First-principles data

formula  space group  functional  result
V2W3 intermetallic  P-1, #2  r2SCAN meta-GGA  ε2^inter(0.5 eV) 89; ε2^inter(0.75 eV) 47; ε2^inter(1 eV) 35; ε2^inter(1.25 eV) 31; ε2^inter(1.5 eV) 29; ε2^inter(2 eV) 24
Ca2AlSn intermetallic  P2_1/m, #11  r2SCAN meta-GGA  ε2^inter(0.5 eV) 3.9; ε2^inter(0.75 eV) 5.1; ε2^inter(1 eV) 9.5; ε2^inter(1.25 eV) 13; ε2^inter(1.5 eV) 17; ε2^inter(2 eV) 16
SrMnSbO6  P312, #149  r²SCAN+U  ε2^inter(0.5 eV) 13; ε2^inter(0.75 eV) 8.2; ε2^inter(1 eV) 4.6; ε2^inter(1.25 eV) 1.0; ε2^inter(1.5 eV) 0.74; ε2^inter(2 eV) 0.86
Ra4PoI5  Immm  r²SCAN+rVV10  ε2^inter(0.5 eV) 0.88; ε2^inter(0.75 eV) 3.1; ε2^inter(1 eV) 6.1; ε2^inter(1.25 eV) 0.81; ε2^inter(1.5 eV) 0.50; ε2^inter(2 eV) 0.29
LaYCu3 intermetallic  Cmcm, #63  r2SCAN meta-GGA  ε2^inter(0.5 eV) 97; ε2^inter(0.75 eV) 69; ε2^inter(1 eV) 55; ε2^inter(1.25 eV) 35; ε2^inter(1.5 eV) 19; ε2^inter(2 eV) 8.9
MgAg3Al3 intermetallic  R-3, #148  r2SCAN meta-GGA  ε2^inter(3 eV) 18; ε2^inter(5 eV) 3.3
TiCrAs  P-62m  r2SCAN meta-GGA  ε2^inter(0.5 eV) 39; ε2^inter(0.75 eV) 34; ε2^inter(1 eV) 29; ε2^inter(1.25 eV) 25; ε2^inter(1.5 eV) 24; ε2^inter(2 eV) 26
ZrZn2Si  P4/mmm  r2SCAN meta-GGA  ε2^inter(3 eV) 21; ε2^inter(5 eV) 11
Sn4As3Se  C2/m, #12  r²SCAN+rVV10  ε2^inter(3 eV) 18; ε2^inter(5 eV) 3.0
Hf2Ga  I4/mcm  r2SCAN meta-GGA  ε2^inter(0.5 eV) 63; ε2^inter(0.75 eV) 31; ε2^inter(1 eV) 19; ε2^inter(1.25 eV) 19; ε2^inter(1.5 eV) 13; ε2^inter(2 eV) 12
ZrBi4 intermetallic  I-42m, #121  r²SCAN+rVV10  ε2^inter(0.5 eV) 57; ε2^inter(0.75 eV) 54; ε2^inter(1 eV) 41; ε2^inter(1.25 eV) 43; ε2^inter(1.5 eV) 36; ε2^inter(2 eV) 26
Ca5Zn  P4/mmm  r2SCAN meta-GGA  ε2^inter(0.5 eV) 53; ε2^inter(0.75 eV) 26; ε2^inter(1 eV) 14; ε2^inter(1.25 eV) 13; ε2^inter(1.5 eV) 10; ε2^inter(2 eV) 4.1
SrCu6Sn6 intermetallic  Immm, #71  r2SCAN meta-GGA  ε2^inter(3 eV) 13; ε2^inter(5 eV) 6.6
barium zinc germanide (BaZn2Ge2)  P4/nmm, #129  r2SCAN meta-GGA  ε2^inter(3 eV) 19; ε2^inter(5 eV) 7.4
La5In2Si  Pbam  r2SCAN meta-GGA  ε2^inter(3 eV) 12; ε2^inter(5 eV) 5.7
Mg2AlSi  P21/m  r2SCAN meta-GGA  ε2^inter(3 eV) 24; ε2^inter(5 eV) 4.0
CaLaIrGa intermetallic  Amm2, #38  r2SCAN meta-GGA  ε2^inter(0.5 eV) 55; ε2^inter(0.75 eV) 44; ε2^inter(1 eV) 37; ε2^inter(1.25 eV) 29; ε2^inter(1.5 eV) 23; ε2^inter(2 eV) 20
cobalt aluminum germanide (Co6AlGe)  P4/mmm, #123  r2SCAN meta-GGA  ε2^inter(3 eV) 10; ε2^inter(5 eV) 7.9
Ni2PtZn4 intermetallic  I4/mmm, #139  r2SCAN meta-GGA  ε2^inter(3 eV) 7.5; ε2^inter(5 eV) 7.5
LaRhPb intermetallic  P-62m, #189  r2SCAN meta-GGA  ε2^inter(0.5 eV) 44; ε2^inter(0.75 eV) 21; ε2^inter(1 eV) 20; ε2^inter(1.25 eV) 24; ε2^inter(1.5 eV) 25; ε2^inter(2 eV) 20
Pd3Pt2 intermetallic  I4/mmm, #139  r2SCAN meta-GGA  ε2^inter(3 eV) 11; ε2^inter(5 eV) 4.3
actinium magnesium silicide (Ac2Mg6Si3)  P-62m, #189  r2SCAN meta-GGA  ε2^inter(0.5 eV) 7.1; ε2^inter(0.75 eV) 16; ε2^inter(1 eV) 26; ε2^inter(1.25 eV) 24; ε2^inter(1.5 eV) 26; ε2^inter(2 eV) 36
lanthanum magnesium palladium germanide (LaMgPdGe2)  I-4m2, #119  r2SCAN meta-GGA  ε2^inter(0.5 eV) 5.4; ε2^inter(0.75 eV) 21; ε2^inter(1 eV) 36; ε2^inter(1.25 eV) 24; ε2^inter(1.5 eV) 21; ε2^inter(2 eV) 15
MgInGa4  F-43m  r2SCAN meta-GGA  ε2^inter(3 eV) 5.5; ε2^inter(5 eV) 0.97
zirconium titanium indium nitride (ZrTiInN)  P-3m1, #164  r2SCAN meta-GGA  ε2^inter(0.5 eV) 43; ε2^inter(0.75 eV) 37; ε2^inter(1 eV) 30; ε2^inter(1.25 eV) 30; ε2^inter(1.5 eV) 29; ε2^inter(2 eV) 21
magnesium scandium selenide (MgSc4Se5)  I4/m, #87  r2SCAN meta-GGA  ε2^inter(0.5 eV) 58; ε2^inter(0.75 eV) 22; ε2^inter(1 eV) 9.5; ε2^inter(1.25 eV) 5.5; ε2^inter(1.5 eV) 3.8; ε2^inter(2 eV) 1.9
Au6Zn5Ga intermetallic  Cmmm, #65  r2SCAN meta-GGA  ε2^inter(0.5 eV) 68; ε2^inter(0.75 eV) 27; ε2^inter(1 eV) 15; ε2^inter(1.25 eV) 12; ε2^inter(1.5 eV) 15; ε2^inter(2 eV) 16
Y12Ni5Ga  Immm  r2SCAN meta-GGA  ε2^inter(3 eV) 12; ε2^inter(5 eV) 5.5
ScCu2Zn10 intermetallic  Fmmm, #69  r2SCAN meta-GGA  ε2^inter(3 eV) 22; ε2^inter(5 eV) 4.8
BaPd2Zn2  I4/mmm  r2SCAN meta-GGA  ε2^inter(0.5 eV) 42; ε2^inter(0.75 eV) 36; ε2^inter(1 eV) 24; ε2^inter(1.25 eV) 19; ε2^inter(1.5 eV) 17; ε2^inter(2 eV) 16
potassium copper scandium sulfide (KCuScS3)  P2_1/m, #11  r2SCAN meta-GGA  ε2^inter(0.5 eV) 9.8; ε2^inter(0.75 eV) 3.6; ε2^inter(1 eV) 1.4; ε2^inter(1.25 eV) 1.7; ε2^inter(1.5 eV) 1.9; ε2^inter(2 eV) 1.9
Au4Zn intermetallic  I4/m, #87  r2SCAN meta-GGA  ε2^inter(0.5 eV) 61; ε2^inter(0.75 eV) 20; ε2^inter(1 eV) 10; ε2^inter(1.25 eV) 4.6; ε2^inter(1.5 eV) 2.4; ε2^inter(2 eV) 2.0